First-principles data

* Hf3Ti2Se8Te2 (Cm): r2SCAN+D3(BJ) average layer spacing d_avg 6.372 Å